## V2CdCl6 in C2/m, Ti substituting for V, 1 in 6
hybrid DFT (HSE06) results
remark: not the ground state; doubtful: it includes the strain energy of another functional's geometry
ΔE$_{sub}$: 0.18 eV

## BaRh$_{2}$Zn in No. 160, neutral interstitial hydrogen, 32-atom host supercell
BEEF-vdW results
N(E) within ~0.4 eV of E$_{F}$: 0.801 states/eV per atom

## AgAs$_{2}$(001) surface in No. 14, 7.7-Å-thick slab
PET-OMat-S (machine-learned potential) results
E$_{surf}$: 0.61 J m⁻²

## WSnS$_{2}$Te$_{2}$ in No. 8, antimony dopant on a tellurium site (9-fold site), 1 out of 12
r2SCAN+rVV10 results
N(E) within ~0.4 eV of E$_{F}$: 0.341 states/eV per atom

## InNH$_{5}$OF$_{4}$ in No. 2, neutral hydrogen vacancy (site 2 of 5), 24-atom host supercell
DFT (r2SCAN) results
total magnetic moment per cell: 1 μB

## CrMn2Si in P4/mmm, (110) surface, 7.9 Å film
DFT-PBEsol results
remark: doubtful
E$_{vac}$ − E$_{F}$: 4.85 eV

## GdRu$_{4}$Sn$_{6}$ in No. 121
DFT (r2SCAN) results
N(E) within ~0.4 eV of E$_{F}$: 0.545 states/eV per atom
spin polarization near the Fermi level: -0.76 %
largest on-site spin moment: 6.819 μB

## HfZrAg in I4mm, (100) surface, 6.4 Å film
hybrid DFT (HSE06) results
N(E) within ~0.2 eV of E$_{F}$: 0.797 states/eV per atom

## ScBiSb2Se6, neutral Sb vacancy (3-fold site) in a sheet, 20-atom cell, from the pure elements
PET-OMAD-S (machine-learned potential) results
formation energy: 2.34 eV

## Ti$_{4}$TaRu$_{5}$(110) surface in No. 123, 4.3-Å-thick slab
DFT (r2SCAN) results
E$_{vac}$ − E$_{F}$: 4.41 eV

## Sc4Sb3S in Cmmm
LAK results
N(E) within ~0.4 eV of E$_{F}$: 0.331 states/eV per atom

## Pt$_{3}$Ni, (100) surface slab, thickness ~8 Å, W replacing the outermost Ni atoms
DFT (r2SCAN) results
remark: doubtful: a missing or small moment may come from starting with too little spin, or none
N(E) within ~0.2 eV of E$_{F}$: 1.025 states/eV per atom

## InAl$_{9}$Sb$_{10}$ in No. 1, neutral aluminum vacancy (site 9 of 9), 40 atoms per supercell, pure elements as reference
DFT-PBEsol results
remark: doubtful
formation energy: 2.17 eV

## Nb$_{4}$AlB in No. 124
MACE-MPA-0 (machine-learned potential) results
remark: without LO-TO splitting
highest optical phonon frequency at Γ: 519 cm^-1

## HgAg₂SeI₂ in Cmc2₁, #36
hybrid DFT (HSE06) results
remark: doubtful: it includes the strain energy of another functional's geometry
E$_{f}$: -0.42 eV atom⁻¹

## V$_{2}$Pt$_{3}$Pd(010) surface in No. 65, 11.4-Å-thick slab
DFT (r2SCAN) results
remark: doubtful: it includes the strain energy of another functional's geometry
E$_{surf}$: 2.29 J m⁻²

## Ti$_{2}$Pd$_{2}$InBi(110) surface in No. 122, 4.4-Å-thick slab
DFT-PBEsol results
E$_{surf}$: 1.40 J m⁻²

## V$_{5}$Cr in No. 65
DFT (r2SCAN) results
calculated bandgap: 0.00 eV

## PbSnS$_{2}$ in No. 12
hybrid DFT (HSE06) results
calculated bandgap: 0.27 eV
expt.: PbSnS2 (Pnma): optical gap 1.05 eV

## SiO2 in C2/m, Ga substituting for Si (site 2 of 3), 1 in 12
DFT-PBEsol results
ΔE$_{sub}$: 5.97 eV

## 3R-silver indium oxide, platinum dopant on an indium site, 1 out of 7
DFT-PBEsol results
ΔE$_{sub}$: 3.17 eV

## NiIn$_{2}$GeO$_{6}$ in No. 146
DFT-PBEsol results
calculated largest spacing between adjacent energy levels near the Fermi level: 0.594 eV
calculated highest occupied to lowest unoccupied eigenvalue gap: 0.594 eV

## Ga$_{2}$Al$_{4}$AsSb$_{5}$ in No. 156, silicon dopant on an aluminum site (site 2 of 4), 1 out of 16
hybrid DFT (HSE06) results
calculated highest occupied to lowest unoccupied eigenvalue gap: 0.000 eV

## Au2Sn3 in P63/mmc, (0001) surface, 6.6 Å film
DFT-PBEsol results
E$_{vac}$ − E$_{F}$: 4.07 eV

## Mg3HgS4 in Cmmm, neutral S vacancy (next to 1 Hg and 5 Mg), 32-atom cell
DFT (r2SCAN) results
mean outward NN displacement Δr around the defect: -0.111 Å
displacement d$_{max}$ of the most displaced host atom: 1.477 Å

## RbGeSbBr6 in P312
DFT-PBEsol results
E$_{f}$: -1.00 eV atom⁻¹

## Ag$_{6}$BiAsO$_{8}$ in No. 146
r2SCAN+D4 results
remark: doubtful: it includes the strain energy of another functional's geometry
ΔH$_{mix}$ relative to Ag$_{3}$AsO$_{4}$ (R3c) and Ag$_{3}$BiO$_{4}$ (R3c): 48.93 meV/atom

## CrFeSb$_{4}$(110) surface in No. 10, 11.1-Å-thick slab
HSE12s results
N(E) within ~0.2 eV of E$_{F}$: 0.194 states/eV per atom
spin polarization near the Fermi level: 66.43 %
largest on-site spin moment: 3.913 μB

## La$_{7}$Ir$_{3}$ in No. 186
hybrid DFT (HSE06) results
N(E) within ~0.4 eV of E$_{F}$: 0.877 states/eV per atom

## CaZn$_{2}$AlSi in No. 44
DFT-PBEsol results
Θ$_{D}$ (elastic): 456.5 K

## K$_{2}$SBr$_{3}$Cl$_{3}$ in No. 42
DFT-PBEsol results
cell volume per atom: 27.3 Å3/atom

## Cs2Ca2PAs in P4mm, Ag substituting for Ca, 1 in 8
DFT-PBEsol results
ΔE$_{sub}$: 2.61 eV